{"formula": "P42/nmc tetragonal HfO2, Be on 3.12% of cation sites, compensating O vacancies on 1.56% of O sites", "case": "film constrained in plane to the (111) net of the polar phase, biaxially strained by -2%, own lowest-energy orientation, alloy modeled by one Hf31BeO63 SQS", "xc": "DFT-PBEsol", "remark": "not checked against measurements; the tetragonal cell is distorted, and is tetragonal only on average", "calculated band gap (counting any defect levels) [eV]": 4.20}
{"formula": "rhombohedral LaAlO3", "case": "As_i migration, path: the lowest for long-range travel, charge +3", "xc": "DFT-r2SCAN", "remark": "rough, as the host's stress is far from linear; an unconfirmed saddle; not checked against measurements", "lowest eigenvalue of the saddle-point elastic dipole tensor relative to the orientation-averaged ground state (positive for lattice expansion) [eV]": -9.3, "intermediate principal component of the activation elastic dipole, saddle point minus orientation-averaged ground state (positive if it expands the crystal) [eV]": -4.8, "ΔP_max, largest principal elastic dipole of the transition state after subtracting the orientation-averaged ground-state dipole (positive for dilatation of the crystal) [eV]": 12.9}
{"formula": "Ni2Al3", "sg": "P-3m1, No. 164", "case": "Ca on the Ni site", "xc": "DFT-r2SCAN", "remark": "not checked against measurements", "dissolution energy of Ca with elemental bulk Ca and Ni as reference states [eV]": 4.82}
{"formula": "rutile SnO2", "sg": "P42/mnm", "case": "N on O's site next to Sb on Sn's site, charge +1, spin 1/2, about Cs symmetry, nucleus: N with 1 Sb at 2.07 Å and 2 Sn at 2.14 Å, part of the defect and with the most spin", "xc": "r2SCAN on HSE06 geometries", "remark": "in a test radical the isotropic part was over 25% off the all-electron value", "¹⁴N isotropic hyperfine coupling constant [MHz]": 59.2, "nitrogen-14 anisotropic hyperfine parameter (A∥ − a)/2 [MHz]": 41.3}
{"formula": "clean TiN(100) surface", "case": "one impact of a neutral 15 eV Ar atom, at normal incidence, aim 0.1 Å from the highest Ti, passing 0.10 Å from Ti at depth 0.2 Å and 0.10 Å from N at depth 2.2 Å, slab at T = 0 K, depths relative to the highest host atom (positive below, negative above)", "xc": "r2SCAN molecular dynamics", "remark": "one trajectory, not a mean", "projectile's kinetic energy 1.3 fs into the simulation [eV]": 15.03, "projectile's kinetic energy 8.9 fs into the simulation [eV]": 15.00, "projectile's kinetic energy 16.6 fs into the simulation [eV]": 14.97, "projectile's kinetic energy 24.2 fs into the simulation [eV]": 14.30, "projectile's kinetic energy 32.7 fs into the simulation [eV]": 7.04, "projectile's kinetic energy 36.7 fs into the simulation [eV]": 1.48}
{"formula": "ferroelectric Pca2_1 Hf0.5Zr0.5O2(001) film sandwiched between Mo(110) electrodes under short-circuit conditions", "case": "8 cation planes thick, ordered alloy, bcc Mo strained to fit the film, single domain, polarization counted from cubic fluorite, with Si in place of all the outermost cations at its top interface, polarized away from the top interface", "xc": "RPBE on r2SCAN+rVV10 geometries", "remark": "not checked against measurements", "electron barrier shift ΔΦe at the upper interface (nonstoichiometric minus stoichiometric) [eV]": 0.10}
{"formula": "solid nickel", "sg": "Fm-3m", "case": "etch reaction Ni(s) + 3 CO(g) → Ni(CO)3(g)", "xc": "rev-vdW-DF2//r2SCAN+rVV10", "remark": "not checked against measurements", "overall ΔE per removed atom [eV]": -1.52}
{"formula": "amorphous Ga2O3", "case": "Ga atom (bonded to 5 O and 1 H; to 5 O without the defect; 2.02 Å from the defect) at interstitial H (charge -1; as H on metal; nearest metals Ga at 1.6 Å, Ga at 2.0 Å, Ga at 2.7 Å, Ga at 2.9 Å and Ga at 2.9 Å)", "xc": "HSE06 on r2SCAN geometries", "remark": "such values missed their lab check; a learned potential made the glass; usually not the lowest form at this charge", "gallium-71 quadrupolar coupling C_Q [MHz]": 16.1}
{"formula": "3C-SiC", "sg": "F-43m", "case": "Ti on C's site, charge +2, Ti relaxed off the site, like an interstitial beside a vacancy", "xc": "PBEsol (partly with r2SCAN force constants) + T-matrix", "remark": "not checked against measurements; the defect's scattering is probably a little low; a charged defect's resonance can depend on the cell's size; from a small supercell, whose images affect the defect strongly", "lowest phonon scattering resonance frequency (sharp or broad) from phase-shift analysis [THz]": 5.2}
{"formula": "amorphous In-Ga-Zn-O (In:Ga:Zn = 2:1:1)", "case": "O atom (of those within 4 Å) whose 1s level changes most at an O vacancy holding two H (charge 0)", "xc": "HSE06 ΔSCF on r2SCAN geometries", "remark": "not checked against measurements; a learned potential made the glass; some sites include a lasting rearrangement of the glass", "mean O 1s binding energy of 8 sites minus that of all O atoms in the defect-free film [eV]": 0.03, "O 1s core-level binding energy shift relative to the O average in the defect-free film (minimum over 8 sites) [eV]": -0.50, "O 1s BE shift vs. the defect-free film's O mean (highest of 8 sites) [eV]": 0.67, "1σ spread of the O 1s core-level binding-energy shift over 8 sites [eV]": 0.38}
{"formula": "(100) surface of δ-ZnCl2", "case": "reaction Zn* + Cl* + H2O(g) → Zn(OH)* + HCl(g) at a top Zn atom (originally bonded to 4 Cl), surface unit cell of 1.82 nm²", "xc": "HSE06-D3(BJ)//r2SCAN+rVV10", "remark": "not checked against measurements", "energy change on ligand uptake [eV]": 0.50}
{"formula": "amorphous In-Ga-Zn-O (In:Ga:Zn = 2:3:1)", "case": "In atom (neighbours O at 2.07, 2.08, 2.11, 2.14 and 2.19 Å; nearest metal Ga at 3.14 Å; 5.97 Å from the defect) at an O vacancy with one H 6.0 Å away (charge 0; as H on metal; the missing O was bonded to 1 In and 2 Ga; the metals nearest to the vacant site are In at 2.0 Å, Zn at 2.2 Å, Ga at 2.5 Å, Ga at 3.0 Å and In at 3.1 Å)", "xc": "LAK on r2SCAN geometries", "remark": "a learned potential made the glass; this form is never the stable one in HSE06", "spin-up minus spin-down s-electron count in the atomic PAW sphere [electrons]": 0.001, "on-site p spin magnetisation within the PAW radius [electrons]": -0.002, "d spin density integrated over the atom's PAW sphere [electrons]": -0.001}